At the r²SCAN + spin-orbit coupling level, C₁₂H₁₃ClN₂O₄ [P2₁] shows a valence-band spin splitting of 0.00 meV and a CB spin splitting of 0.00 meV.
According to r2SCAN, Au2Zn2Sb [I4/mmm] has a resistivity–mean free path product along the worst axis of 19.1 ×10⁻¹⁶ Ω m².